First-principles data

Crystal & Space group & Functional & Remark & Result \\
\hline
orthorhombic Nb$_{2}$Tl$_{5}$S$_{4}$Cl$_{9}$ & Immm & r2SCAN+rVV10 & - & elastic modulus c$_{11}$ 47.3 GPa; elastic modulus c$_{12}$ 13.4 GPa; elastic modulus c$_{13}$ 15.3 GPa; elastic modulus c$_{22}$ 33.0 GPa; elastic modulus c$_{23}$ 27.6 GPa; elastic modulus c$_{33}$ 46.3 GPa \\
NbV2Mo & P4/mmm & r2SCAN & - & CIE 1976 lightness 82; color coordinate a* -3; CIE 1976 b* coordinate 3; chroma (C*$_{ab}$) 4 \\
orthorhombic barium nickel scandium sulfide (BaNiSc$_{2}$S$_{4}$) & Cmcm & r2SCAN & - & m$_{h}$* along a 0.55 m0; effective hole mass along the crystallographic c axis 1.1 m0; m*$_{h}$,b 3.6 m0 \\
SrCu6Sn6 & Immm & r2SCAN & - & Fermi-level DOS projected onto Sr 4d orbitals (per eV per Sr atom) 0.31; Fermi-level DOS projected onto Cu 3d orbitals (per eV per Cu atom) 0.094; Fermi-level DOS projected onto Sn 5s orbitals (per eV per Sn atom) 0.10; Fermi-level DOS projected onto Sn 5p orbitals (per eV per Sn atom) 0.33 \\
trigonal cesium magnesium chromium chloride (CsMgCrCl$_{6}$) & P312 & HSE06 & - & calculated min. direct gap 4.18 eV \\
tetragonal TaNb$_{2}$Sn intermetallic & P4/mmm & r2SCAN & - & ε$_{2}$^inter(3 eV) 19; ε$_{2}$^inter(5 eV) 13 \\
tetragonal Zr$_{2}$PdCu$_{3}$In$_{2}$ intermetallic & P$\bar{4}$m2 & r2SCAN & - & CIE 1976 lightness 70; color coordinate a* 6; CIE 1976 b* coordinate 2; chroma (C*$_{ab}$) 7 \\
tetragonal CuAg$_{2}$GeSe$_{4}$ & I$\bar{4}$ & r2SCAN & metallic, and in good metals electrons carry most of the heat & ratio of bulk modulus to shear modulus 4.41; longitudinal speed of sound 3.66 km s⁻¹; v$_{t}$ 1.53 km s⁻¹; average speed of sound 1.73 km s⁻¹; Debye temperature θ$_{D}$ 178 K; minimum lattice thermal conductivity 0.45 W/m·K \\
orthorhombic MnPd$_{4}$Au intermetallic & Cmmm & r2SCAN & - & plasma energy 4.92 eV; √⟨v_F²⟩ 5.00 ×10⁵ m/s; product of resistivity and mean free path 11.7 ×10⁻¹⁶ Ω m²; minimum plasma frequency 4.71 eV; largest principal plasma frequency 5.10 eV; best-axis ρλ 11.1 ×10⁻¹⁶ Ω m² \\
orthorhombic LaY$_{2}$Ag$_{4}$Sn$_{4}$ intermetallic & Immm & r2SCAN & - & Fermi-level DOS projected onto La 5d orbitals (per eV per La atom) 0.41; Fermi-level DOS projected onto La 4f orbitals (per eV per La atom) 0.044; Fermi-level DOS projected onto Y 4d orbitals (per eV per Y atom) 0.42; Fermi-level DOS projected onto Ag 4d orbitals (per eV per Ag atom) 0.043; Fermi-level DOS projected onto Sn 5s orbitals (per eV per Sn atom) 0.012; Fermi-level DOS projected onto Sn 5p orbitals (per eV per Sn atom) 0.19 \\
tetragonal strontium magnesium gold antimonide (Sr$_{2}$MgAu$_{3}$Sb$_{4}$) & P$\bar{4}$m2 & r2SCAN+rVV10 & - & main component V$_{zz}$ of the EFG tensor at Sr 1.79 ×10²¹ V/m²; Sr quadrupolar asymmetry parameter η$_{Q}$ 0.13; magnitude of the Sr quadrupole coupling constant 13.2 MHz; highest-frequency Sr NQR line 2.19 MHz; main component V$_{zz}$ of the EFG tensor at Mg -0.70 ×10²¹ V/m²; Mg quadrupolar asymmetry parameter η$_{Q}$ 0.00 \\
orthorhombic dysprosium nickel silicide (DyNiSi$_{2}$) & Cmcm & r2SCAN & - & elastic modulus c$_{11}$ 202 GPa; elastic modulus c$_{12}$ 98.3 GPa; elastic modulus c$_{13}$ 69.4 GPa; elastic modulus c$_{22}$ 214 GPa; elastic modulus c$_{23}$ 112 GPa; elastic modulus c$_{33}$ 234 GPa \\
tetragonal Y$_{2}$Pt$_{4}$GaSn$_{3}$ intermetallic & P$\bar{4}$m2 & r2SCAN & - & real part ε$_{1}$ of the complex permittivity for 633 nm light -2.0; imaginary permittivity ε″ at 633 nm 9.9 \\
orthorhombic barium strontium germanide (Ba$_{3}$SrGe$_{2}$) & Ibam & r2SCAN & - & main component V$_{zz}$ of the EFG tensor at Sr 1.26 ×10²¹ V/m²; Sr quadrupolar asymmetry parameter η$_{Q}$ 0.14; magnitude of the Sr quadrupole coupling constant 9.31 MHz; highest-frequency Sr NQR line 1.55 MHz; main component V$_{zz}$ of the EFG tensor at Ge 1.12 ×10²¹ V/m²; Ge quadrupolar asymmetry parameter η$_{Q}$ 0.66 \\
orthorhombic Ca$_{4}$InGa$_{3}$ intermetallic & Pmm2 & r2SCAN & - & average partial charge on calcium by Bader partitioning 1.34 e; average partial charge on indium by Bader partitioning -1.31 e; average partial charge on gallium by Bader partitioning -1.35 e \\
Mg4Sn5 & I4/mmm & r2SCAN & - & free-carrier plasma energy without interband screening 6.78 eV; unscreened plasma energy (minimum over polarisation directions) 6.11 eV; lowest-energy plasmon 12.99 eV; −ε$_{1}$/ε$_{2}$ at 633 nm 1.1; α$_{s}$ (opaque sample) 17 %; T$_{lum}$ (film thickness 10 nm) 12 % \\
monoclinic rubidium thallium bromide (RbTl$_{3}$Br$_{8}$) & C2/m & r2SCAN+rVV10 & - & avg. Bader vol. (Rb) 30.0 Å³; avg. Bader vol. (Tl) 27.1 Å³; avg. Bader vol. (Br) 39.9 Å³ \\
AcMnGeO₅ & No. 15 & r2SCAN+U & - & magnitude of the Mn spin magnetic moment with spin-orbit coupling 3.23 Bohr magnetons \\
orthorhombic NiC$_{6}$N$_{2}$H$_{4}$Br$_{2}$ & Pmc2$_{1}$ & r2SCAN+rVV10 & - & magnetization M 0.13 μB per atom \\
trigonal silver gold fluoride (Ag$_{8}$AuF$_{6}$) & P$\bar{3}$ & r2SCAN & - & avg. Bader vol. (Ag) 17.2 Å³; avg. Bader vol. (Au) 23.5 Å³; avg. Bader vol. (F) 11.9 Å³ \\
orthorhombic Sc$_{2}$NiCuGa$_{4}$ intermetallic & Amm2 & r2SCAN & - & avg. Bader vol. (Sc) 11.4 Å³; avg. Bader vol. (Ni) 15.8 Å³; avg. Bader vol. (Cu) 15.8 Å³; avg. Bader vol. (Ga) 17.4 Å³ \\
cubic V$_{6}$RhSn intermetallic & Pm$\bar{3}$ & r2SCAN & - & shortest V–V distance 2.32 Å; closest V–Rh contact distance 2.69 Å; closest V–Sn contact distance 2.74 Å \\
tetragonal Mg$_{4}$VPt$_{15}$ intermetallic & P4/mmm & r2SCAN & - & DOS at E$_{F}$ with SOC 0.88 per eV per atom; cohesive energy including spin-orbit coupling 5.03 eV atom⁻¹ \\
orthorhombic strontium gold germanide (Sr$_{2}$Au$_{2}$Ge$_{3}$) & Cmcm & r2SCAN & - & avg. Im ε$_{inter}$ for λ from 800 to 2500 nm 17 \\